{"formula": "CaTi2O4-type Cr2MgO4", "xc": "hybrid DFT (HSE06)", "high-frequency dielectric constant ε_∞": 4.60, "refractive index": 2.15, "n_max − n_min": 0.056, "electronic zero-frequency reflectivity R(0)": 0.133, "α_e [Å³ per formula unit]": 8.54, "measured": "Cr2MgO4 (picrochromite, cubic, Fd-3m): refractive index 2 (at 589 nm)"}
{"formula": "phosphosiderite (FePO4·2H2O)", "xc": "r²SCAN+U and HSE06", "high-frequency dielectric constant ε_∞": 2.89, "ionic part of the relative permittivity": 4.55, "refractive index": 1.70, "n_max − n_min": 0.045, "electronic zero-frequency reflectivity R(0)": 0.067, "α_e [Å³ per formula unit]": 10.5, "measured": "refractive index 1.725 (phosphosiderite, at 589 nm, single listed value), size of the birefringence 0.046 (phosphosiderite, at 589 nm)"}
{"formula": "Sc4Y2S9", "sg": "P-3c1, trigonal", "xc": "DFT (r2SCAN)", "high-frequency dielectric constant ε_∞": 6.73, "ionic part of the relative permittivity": 12.2, "refractive index": 2.59, "n_max − n_min": 0.012, "electronic zero-frequency reflectivity R(0)": 0.197, "α_e [Å³ per formula unit]": 53.0}
{"formula": "CoLa2BaS5", "sg": "I4/mcm, tetragonal", "xc": "hybrid DFT (HSE06)", "high-frequency dielectric constant ε_∞": 6.27, "refractive index": 2.50, "n_max − n_min": 0.029, "electronic zero-frequency reflectivity R(0)": 0.184, "α_e [Å³ per formula unit]": 33.0}
{"formula": "beta-KBH4", "xc": "DFT (r2SCAN)", "high-frequency dielectric constant ε_∞": 2.28, "ionic part of the relative permittivity": 2.17, "refractive index": 1.51, "n_max − n_min": 0.006, "electronic zero-frequency reflectivity R(0)": 0.041, "α_e [Å³ per formula unit]": 5.12, "measured": "KBH4 (Fm-3m): refractive index 1.494"}
{"formula": "HfY2CaO6", "sg": "R3, rhombohedral", "xc": "DFT (r2SCAN)", "high-frequency dielectric constant ε_∞": 3.81, "ionic part of the relative permittivity": 10.6, "refractive index": 1.95, "n_max − n_min": 0.052, "electronic zero-frequency reflectivity R(0)": 0.104, "α_e [Å³ per formula unit]": 16.1}
{"formula": "BaSn2O3", "sg": "C2/c", "xc": "DFT (r2SCAN)", "high-frequency dielectric constant ε_∞": 5.40, "ionic part of the relative permittivity": 12.8, "refractive index": 2.32, "n_max − n_min": 0.134, "electronic zero-frequency reflectivity R(0)": 0.158, "α_e [Å³ per formula unit]": 17.8}
{"formula": "ZnPb2F6", "sg": "P42/ncm, tetragonal", "xc": "DFT (r2SCAN)", "remark": "has imaginary modes", "high-frequency dielectric constant ε_∞": 3.19, "refractive index": 1.79, "n_max − n_min": 0.042, "electronic zero-frequency reflectivity R(0)": 0.080, "α_e [Å³ per formula unit]": 12.8, "highest polar LO phonon frequency [1/cm]": 482}
{"formula": "MoCaO4", "sg": "I41/amd, tetragonal", "xc": "hybrid DFT (HSE06)", "high-frequency dielectric constant ε_∞": 3.10, "refractive index": 1.76, "n_max − n_min": 0.079, "electronic zero-frequency reflectivity R(0)": 0.076, "α_e [Å³ per formula unit]": 8.79, "measured": "MoCaO4 (powellite, I41/a): size of the birefringence 0.011 (at 589 nm); MoCaO4 (powellite, tetragonal, I41/a): refractive index 1.974 (at 589 nm)"}
{"formula": "Li-natrolite (Li2Al2Si3O10·2H2O)", "xc": "hybrid DFT (HSE06)", "high-frequency dielectric constant ε_∞": 2.21, "refractive index": 1.49, "n_max − n_min": 0.009, "electronic zero-frequency reflectivity R(0)": 0.038, "α_e [Å³ per formula unit]": 18.1}
{"formula": "perovskite GaDyO3", "xc": "hybrid DFT (HSE06)", "high-frequency dielectric constant ε_∞": 4.03, "refractive index": 2.01, "n_max − n_min": 0.029, "electronic zero-frequency reflectivity R(0)": 0.112, "α_e [Å³ per formula unit]": 6.56}
{"formula": "PtScF6", "sg": "P-1", "xc": "r²SCAN and HSE06", "high-frequency dielectric constant ε_∞": 2.64, "ionic part of the relative permittivity": 4.18, "refractive index": 1.62, "n_max − n_min": 0.089, "electronic zero-frequency reflectivity R(0)": 0.057, "α_e [Å³ per formula unit]": 9.34}
{"formula": "Sr3Al2P4", "sg": "C2/c", "xc": "DFT (r2SCAN)", "high-frequency dielectric constant ε_∞": 7.29, "ionic part of the relative permittivity": 7.63, "refractive index": 2.70, "n_max − n_min": 0.119, "electronic zero-frequency reflectivity R(0)": 0.211, "α_e [Å³ per formula unit]": 36.3}
{"formula": "Rb2CaH4", "sg": "I4/mmm", "xc": "DFT (r2SCAN)", "high-frequency dielectric constant ε_∞": 2.79, "ionic part of the relative permittivity": 5.67, "refractive index": 1.67, "n_max − n_min": 0.010, "electronic zero-frequency reflectivity R(0)": 0.063, "α_e [Å³ per formula unit]": 13.2}
{"formula": "CaSc2S4", "sg": "Cmcm", "xc": "hybrid DFT (HSE06)", "high-frequency dielectric constant ε_∞": 6.26, "refractive index": 2.50, "n_max − n_min": 0.045, "electronic zero-frequency reflectivity R(0)": 0.184, "α_e [Å³ per formula unit]": 22.1}
{"formula": "NdBa2SbO6", "sg": "R-3, rhombohedral", "xc": "DFT (r2SCAN)", "high-frequency dielectric constant ε_∞": 4.02, "ionic part of the relative permittivity": 18.2, "refractive index": 2.00, "n_max − n_min": 0.016, "electronic zero-frequency reflectivity R(0)": 0.112, "α_e [Å³ per formula unit]": 18.9}